Relaxed structures from a DFT study of Sc on Si's site at the Si core of the Lomer edge dislocation in SiC (F-43m)

They can include metastable forms and reference structures, such as a clean host or a free molecule. Learned potentials proposed many of the starting structures, and made any amorphous part.

The defect in the dipole's cell (C280ScSi279, charge +1), relaxed in r2SCAN:
560
Lattice="15.3561 -15.482 -1.5404 15.3562 15.482 1.5401 0 0 12.3218" pbc="T T T"
Si 15.308 -13.825 0.001
C 13.909 -12.656 0.001
C 16.957 -12.729 0.001
Si 15.748 -9.398 0.001
Si 18.827 -9.441 0.003
Si 12.738 -9.321 0.001
Si 9.729 -9.208 0.001
C 20.437 -8.362 -0.002
C 14.274 -8.265 0
C 17.31 -8.303 0.002
C 8.188 -8.194 0
C 11.27 -8.207 0
Si 6.645 -5.16 0.001
Si 9.725 -5.158 0
Si 12.732 -5.067 -0.001
Si 15.73 -4.987 -0.001
Si 18.821 -4.952 -0.001
Si 21.966 -4.885 -0.001
Si 25.12 -4.883 0.001
C 8.185 -4.174 -0.001
C 5.169 -4.062 0.002
C 11.192 -4.048 -0.002
C 14.161 -3.901 -0.001
C 17.214 -3.86 -0.001
C 20.339 -3.793 -0.001
C 26.746 -3.792 0.001
C 23.542 -3.695 0
Si 6.979 -1.059 0.017
Si 9.328 -1.012 -0.006
Si 4.149 -0.696 0.018
Si 12.192 -0.664 0
Si 1.115 -0.587 0.001
Si 15.248 -0.58 0
Si 18.355 -0.518 -0.001
Si 28.726 -0.52 0.001
Si 21.549 -0.369 0
Si 25.534 -0.37 0.001
C 5.777 0.284 0.111
C 15.062 -14.909 1.541
Si 14.073 -11.567 1.541
Si 17.123 -11.635 1.541
C 18.757 -10.562 1.542
C 15.662 -10.492 1.54
C 12.675 -10.376 1.54
Si 8.188 -7.181 1.541
Si 11.273 -7.186 1.54
Si 14.286 -7.195 1.54
Si 17.324 -7.192 1.541
Si 20.439 -7.211 1.539
Si 23.544 -7.212 1.54
C 6.64 -6.175 1.54
C 9.735 -6.174 1.54
C 12.776 -6.114 1.539
C 15.785 -6.08 1.54
C 18.868 -6.078 1.539
C 21.988 -6.039 1.54
Si 8.189 -3.178 1.543
Si 5.235 -3.027 1.546
Si 11.119 -3.004 1.537
Si 14.037 -2.816 1.54
Si 17.095 -2.759 1.54
Si 20.256 -2.67 1.54
Si 26.828 -2.67 1.541
Si 23.542 -2.542 1.54
C 9.594 -2.032 1.532
C 12.443 -1.749 1.539
C 15.464 -1.667 1.539
C 18.559 -1.612 1.539
C 28.522 -1.614 1.542
C 21.77 -1.482 1.54
C 25.312 -1.482 1.541
Si 6.165 1.395 1.55
Si 10.14 1.451 1.538
Si 3.035 1.589 1.538
Si 13.328 1.604 1.54
Si 16.419 1.662 1.54
Si 19.44 1.755 1.54
Si 27.645 1.754 1.541
Si 22.255 2.081 1.54
Si 24.831 2.08 1.541
C 8.238 2.416 1.528
C 4.753 2.651 1.547
C 11.608 2.66 1.54
C 14.77 2.757 1.54
C 17.82 2.828 1.54
C 20.704 3.045 1.54
C 26.383 3.045 1.541
C 23.544 3.32 1.541
Si 6.632 5.928 1.533
Si 9.776 5.965 1.549
Si 12.912 6.047 1.544
Si 15.987 6.085 1.541
Si 18.995 6.161 1.54
Si 22.003 6.274 1.541
C 8.193 7.108 1.54
C 11.314 7.144 1.548
C 14.425 7.181 1.542
C 17.458 7.216 1.541
C 20.462 7.275 1.54
Si 18.988 10.405 1.542
Si 12.91 10.534 1.542
Si 15.994 10.489 1.542
C 14.513 11.621 1.542
C 17.557 11.569 1.542
C 6.766 -2.072 1.555
C 3.9 -1.783 1.552
Si 15.313 -13.824 3.081
C 13.913 -12.655 3.081
C 16.965 -12.729 3.081
Si 15.747 -9.397 3.08
Si 18.827 -9.443 3.08
Si 12.738 -9.321 3.081
Si 9.73 -9.208 3.081
C 20.433 -8.359 3.08
C 14.274 -8.264 3.08
C 17.311 -8.305 3.08
C 8.188 -8.194 3.08
C 11.271 -8.207 3.08
Si 6.648 -5.162 3.082
Si 9.729 -5.161 3.082
Si 12.733 -5.067 3.079
Si 15.73 -4.987 3.08
Si 18.822 -4.952 3.08
Si 21.966 -4.884 3.08
Si 25.119 -4.882 3.081
C 8.191 -4.18 3.083
C 5.171 -4.067 3.084
C 11.194 -4.05 3.077
C 14.162 -3.901 3.08
C 17.215 -3.86 3.08
C 20.339 -3.793 3.08
C 26.745 -3.792 3.081
C 23.542 -3.695 3.081
Si 7.027 -1.046 3.085
Si 9.333 -1.03 3.081
Si 4.166 -0.691 3.083
Si 12.192 -0.669 3.08
Si 1.121 -0.588 3.081
Si 15.247 -0.58 3.08
Si 18.354 -0.517 3.08
Si 28.729 -0.519 3.082
Si 21.549 -0.368 3.08
Si 25.535 -0.369 3.081
C 5.888 0.369 3.104
C 10.476 0.385 3.08
C 2.791 0.51 3.082
C 13.577 0.52 3.08
C 16.665 0.577 3.08
C 19.762 0.671 3.08
C 27.323 0.671 3.081
C 22.725 1.066 3.08
C 24.36 1.066 3.081
Si 8.197 3.575 3.074
Si 4.904 3.758 3.081
Si 11.472 3.766 3.08
Si 14.609 3.851 3.08
Si 17.658 3.916 3.08
Si 20.61 4.097 3.08
Si 26.478 4.097 3.081
Si 23.544 4.284 3.081
C 6.599 4.773 3.078
C 9.787 4.789 3.081
C 12.977 4.924 3.081
C 16.07 4.991 3.08
C 19.057 5.106 3.08
C 22.015 5.268 3.08
C 25.074 5.269 3.081
Si 11.302 8.285 3.084
Si 14.406 8.29 3.082
Si 17.442 8.283 3.082
Si 20.457 8.295 3.081
C 9.743 9.446 3.082
C 12.867 9.411 3.084
C 15.942 9.397 3.082
C 18.951 9.36 3.082
Si 17.676 12.646 3.088
Si 14.63 12.72 3.082
C 16.256 13.807 3.082
C 15.062 -14.909 4.621
Si 14.073 -11.567 4.621
Si 17.123 -11.634 4.62
C 18.757 -10.562 4.619
C 15.662 -10.491 4.62
C 12.675 -10.376 4.621
Si 8.189 -7.183 4.621
Si 11.275 -7.187 4.621
Si 14.286 -7.194 4.62
Si 17.324 -7.192 4.619
Si 20.439 -7.211 4.622
Si 23.544 -7.212 4.621
C 6.641 -6.177 4.621
C 9.737 -6.176 4.621
C 12.776 -6.113 4.62
C 15.785 -6.08 4.62
C 18.868 -6.079 4.62
C 21.988 -6.039 4.62
Si 8.188 -3.175 4.621
Si 5.244 -3.024 4.622
Si 11.122 -3.009 4.62
Si 14.038 -2.817 4.62
Si 17.096 -2.759 4.62
Si 20.256 -2.67 4.62
Si 26.829 -2.67 4.621
Si 23.542 -2.541 4.621
C 6.765 -2.058 4.622
C 9.6 -2.042 4.621
C 3.92 -1.769 4.621
C 12.444 -1.751 4.62
C 15.464 -1.667 4.62
C 18.559 -1.612 4.62
C 28.525 -1.613 4.622
C 21.77 -1.482 4.62
C 25.314 -1.482 4.621
Si 6.235 1.435 4.621
Si 10.137 1.442 4.621
Si 3.049 1.594 4.621
Si 13.325 1.603 4.62
Si 16.416 1.662 4.62
Si 19.438 1.756 4.62
Si 27.647 1.754 4.622
Si 22.255 2.081 4.62
Si 24.832 2.081 4.621
C 8.194 2.409 4.621
C 4.777 2.653 4.621
C 11.598 2.658 4.621
C 14.765 2.757 4.62
C 17.818 2.828 4.62
C 20.703 3.046 4.62
C 26.384 3.045 4.621
C 23.544 3.32 4.621
Si 6.625 5.937 4.621
Si 9.758 5.947 4.621
Si 12.905 6.042 4.621
Si 15.983 6.084 4.621
Si 18.994 6.161 4.62
Si 22.003 6.274 4.62
C 8.188 7.107 4.621
C 11.303 7.133 4.621
C 14.419 7.177 4.621
C 17.455 7.214 4.621
C 20.462 7.274 4.62
Si 18.989 10.403 4.623
Si 12.91 10.535 4.622
Si 15.993 10.487 4.623
C 14.513 11.621 4.622
C 17.556 11.565 4.625
C 5.888 0.369 6.137
Si 15.308 -13.825 6.162
C 13.909 -12.656 6.161
C 16.957 -12.729 6.161
Si 15.748 -9.398 6.16
Si 18.827 -9.441 6.157
Si 12.738 -9.321 6.161
Si 9.73 -9.208 6.161
C 20.437 -8.362 6.163
C 14.274 -8.264 6.161
C 17.31 -8.303 6.159
C 8.189 -8.194 6.161
C 11.271 -8.207 6.162
Si 6.648 -5.162 6.16
Si 9.729 -5.161 6.16
Si 12.733 -5.067 6.162
Si 15.73 -4.987 6.16
Si 18.822 -4.952 6.161
Si 21.966 -4.885 6.161
Si 25.12 -4.883 6.161
C 8.19 -4.179 6.16
C 5.171 -4.067 6.159
C 11.194 -4.05 6.163
C 14.162 -3.901 6.16
C 17.215 -3.861 6.16
C 20.339 -3.793 6.16
C 26.746 -3.792 6.161
C 23.542 -3.695 6.161
Si 7.028 -1.046 6.158
Si 9.333 -1.03 6.162
Si 4.166 -0.691 6.16
Si 12.192 -0.669 6.161
Si 1.121 -0.588 6.162
Si 15.247 -0.58 6.16
Si 18.354 -0.517 6.16
Si 28.729 -0.519 6.162
Si 21.549 -0.368 6.16
Si 25.535 -0.369 6.161
C 10.476 0.384 6.162
C 2.791 0.51 6.16
C 13.577 0.519 6.16
C 16.665 0.577 6.16
C 19.762 0.671 6.16
C 27.323 0.671 6.162
C 22.726 1.066 6.16
C 24.36 1.066 6.161
Si 8.197 3.574 6.168
Si 4.904 3.759 6.16
Si 11.472 3.766 6.161
Si 14.609 3.851 6.16
Si 17.658 3.917 6.16
Si 20.61 4.097 6.16
Si 26.478 4.097 6.162
Si 23.544 4.285 6.161
C 6.599 4.773 6.164
C 9.787 4.789 6.16
C 12.977 4.924 6.16
C 16.07 4.991 6.161
C 19.057 5.106 6.161
C 22.015 5.269 6.161
C 25.074 5.269 6.161
Si 11.302 8.284 6.158
Si 14.405 8.289 6.16
Si 17.441 8.282 6.161
Si 20.458 8.294 6.16
C 9.743 9.446 6.16
C 12.867 9.411 6.159
C 15.94 9.394 6.161
C 18.951 9.358 6.161
Si 14.631 12.721 6.162
Si 17.682 12.651 6.161
C 16.262 13.809 6.162
C 15.051 -14.911 7.702
Si 14.07 -11.569 7.702
Si 17.12 -11.639 7.703
C 18.749 -10.553 7.693
C 15.658 -10.491 7.701
C 12.674 -10.376 7.702
Si 8.188 -7.182 7.701
Si 11.273 -7.186 7.702
Si 14.286 -7.195 7.701
Si 17.325 -7.193 7.7
Si 20.439 -7.212 7.702
Si 23.548 -7.212 7.701
C 6.641 -6.175 7.702
C 9.735 -6.174 7.702
C 12.776 -6.114 7.702
C 15.786 -6.081 7.701
C 18.868 -6.079 7.701
C 21.99 -6.04 7.701
Si 8.189 -3.178 7.699
Si 5.235 -3.028 7.697
Si 11.119 -3.004 7.704
Si 14.037 -2.817 7.701
Si 17.095 -2.759 7.7
Si 20.256 -2.67 7.7
Si 26.828 -2.67 7.701
Si 23.542 -2.542 7.701
C 6.765 -2.072 7.688
C 9.594 -2.032 7.709
C 3.899 -1.783 7.69
C 12.443 -1.749 7.702
C 15.464 -1.667 7.7
C 18.559 -1.612 7.7
C 28.522 -1.614 7.701
C 21.771 -1.482 7.7
C 25.313 -1.483 7.701
Si 6.165 1.396 7.692
Si 10.14 1.45 7.704
Si 3.035 1.589 7.704
Si 13.329 1.604 7.701
Si 16.419 1.662 7.7
Si 19.44 1.755 7.7
Si 27.645 1.754 7.702
Si 22.255 2.081 7.7
Si 24.832 2.081 7.701
C 8.237 2.416 7.714
C 4.753 2.651 7.695
C 11.608 2.66 7.702
C 14.77 2.758 7.701
C 17.82 2.828 7.7
C 20.704 3.046 7.701
C 26.383 3.045 7.702
C 23.544 3.32 7.701
Si 6.632 5.928 7.708
Si 9.776 5.965 7.693
Si 12.912 6.046 7.698
Si 15.987 6.085 7.7
Si 18.995 6.161 7.7
Si 22.003 6.274 7.701
C 8.193 7.108 7.701
C 11.314 7.144 7.694
C 14.424 7.18 7.7
C 17.458 7.215 7.701
C 20.463 7.274 7.701
Si 18.99 10.403 7.7
Si 12.91 10.534 7.7
Si 15.993 10.486 7.699
C 14.513 11.62 7.701
C 17.556 11.564 7.698
C 5.777 0.284 9.13
Si 15.301 -13.827 9.242
C 13.9 -12.656 9.242
C 16.933 -12.737 9.241
Si 15.748 -9.399 9.241
Si 18.829 -9.446 9.241
Si 12.738 -9.321 9.242
Si 9.729 -9.208 9.242
C 20.437 -8.363 9.241
C 14.274 -8.264 9.241
C 17.311 -8.305 9.241
C 8.188 -8.194 9.242
C 11.27 -8.207 9.242
Si 6.645 -5.16 9.242
Si 9.725 -5.158 9.243
Si 12.731 -5.066 9.242
Si 15.73 -4.988 9.241
Si 18.821 -4.953 9.241
Si 21.967 -4.885 9.241
Si 25.121 -4.883 9.241
C 8.185 -4.174 9.244
C 5.169 -4.063 9.242
C 11.192 -4.048 9.243
C 14.161 -3.901 9.241
C 17.214 -3.86 9.24
C 20.339 -3.793 9.241
C 26.746 -3.792 9.242
C 23.542 -3.695 9.241
Si 6.979 -1.058 9.226
Si 9.327 -1.012 9.248
Si 4.15 -0.696 9.224
Si 12.192 -0.664 9.241
Si 1.115 -0.588 9.242
Si 15.248 -0.58 9.24
Si 18.355 -0.517 9.24
Si 28.726 -0.521 9.242
Si 21.549 -0.369 9.24
Si 25.535 -0.37 9.242
C 10.482 0.396 9.247
C 2.767 0.506 9.241
C 13.583 0.521 9.242
C 16.669 0.577 9.24
C 19.763 0.671 9.24
C 27.319 0.67 9.242
C 22.726 1.066 9.241
C 24.359 1.066 9.242
Si 8.3 3.6 9.249
Si 4.89 3.744 9.25
Si 11.502 3.774 9.241
Si 14.621 3.852 9.241
Si 17.664 3.916 9.24
Si 20.612 4.097 9.24
Si 26.477 4.096 9.242
Si 23.544 4.284 9.241
C 9.833 4.83 9.225
C 12.996 4.932 9.239
C 16.079 4.994 9.241
C 19.061 5.107 9.241
C 22.016 5.269 9.241
C 25.074 5.269 9.242
Si 11.305 8.285 9.239
Si 14.409 8.29 9.241
Si 17.443 8.283 9.241
Si 20.458 8.295 9.241
C 9.745 9.446 9.241
C 12.869 9.411 9.241
C 15.944 9.397 9.241
C 18.951 9.36 9.242
Si 17.676 12.646 9.235
Si 14.629 12.72 9.241
C 16.256 13.807 9.241
C 6.619 4.755 9.253
C 15.051 -14.911 10.783
Si 14.071 -11.569 10.783
Si 17.12 -11.639 10.78
C 18.749 -10.554 10.789
C 15.658 -10.492 10.781
C 12.674 -10.376 10.782
Si 8.187 -7.181 10.782
Si 11.273 -7.186 10.782
Si 14.286 -7.195 10.782
Si 17.325 -7.193 10.782
Si 20.439 -7.212 10.78
Si 23.548 -7.212 10.781
C 6.639 -6.175 10.782
C 9.734 -6.174 10.782
C 12.776 -6.114 10.781
C 15.785 -6.081 10.781
C 18.868 -6.079 10.781
C 21.989 -6.04 10.781
Si 8.178 -3.169 10.782
Si 5.228 -3.023 10.782
Si 11.116 -3.003 10.781
Si 14.036 -2.816 10.781
Si 17.095 -2.76 10.781
Si 20.256 -2.67 10.781
Si 26.828 -2.671 10.782
Si 23.542 -2.542 10.781
C 6.752 -2.053 10.783
C 9.587 -2.028 10.782
C 3.905 -1.766 10.782
C 12.44 -1.747 10.781
C 15.463 -1.666 10.781
C 18.559 -1.612 10.781
C 28.521 -1.614 10.782
C 21.77 -1.482 10.781
C 25.312 -1.482 10.782
Sc 6.474 1.474 10.783
Si 10.194 1.506 10.782
Si 3.045 1.596 10.782
Si 13.35 1.611 10.781
Si 16.427 1.662 10.781
Si 19.443 1.755 10.781
Si 27.641 1.752 10.782
Si 22.256 2.08 10.781
Si 24.831 2.079 10.782
C 8.538 2.525 10.782
C 4.638 2.692 10.781
C 11.679 2.668 10.781
C 14.793 2.759 10.781
C 17.829 2.828 10.781
C 20.707 3.046 10.781
C 26.379 3.046 10.782
C 23.544 3.32 10.782
Si 6.635 5.928 10.782
Si 9.781 5.965 10.782
Si 12.917 6.047 10.782
Si 15.989 6.085 10.782
Si 18.996 6.161 10.781
Si 22.004 6.274 10.782
C 8.197 7.108 10.782
C 11.318 7.143 10.782
C 14.428 7.181 10.782
C 17.46 7.216 10.782
C 20.463 7.275 10.782
Si 18.988 10.405 10.782
Si 12.911 10.533 10.782
Si 15.995 10.488 10.782
C 14.513 11.621 10.782
C 17.557 11.569 10.781
C 10.482 0.397 12.316
C 2.767 0.506 12.324
C 13.583 0.521 12.321
C 16.669 0.577 12.321
C 19.763 0.671 12.321
C 27.319 0.67 12.323
C 22.726 1.066 12.322
C 24.359 1.066 12.323
Si 8.3 3.6 12.314
Si 4.891 3.744 12.314
Si 11.502 3.775 12.323
Si 14.621 3.852 12.322
Si 17.664 3.916 12.321
Si 20.612 4.097 12.322
Si 26.477 4.096 12.323
Si 23.544 4.284 12.323
C 6.619 4.756 12.311
C 9.833 4.83 12.339
C 12.997 4.933 12.324
C 16.079 4.994 12.322
C 19.06 5.107 12.322
C 22.016 5.269 12.322
C 25.074 5.269 12.322
Si 11.305 8.285 12.325
Si 14.409 8.29 12.323
Si 17.443 8.283 12.323
Si 20.457 8.295 12.322
C 9.745 9.446 12.323
C 12.869 9.411 12.323
C 15.944 9.398 12.323
C 18.951 9.361 12.323
Si 14.629 12.719 12.323
Si 17.679 12.652 12.322
C 16.254 13.808 12.323
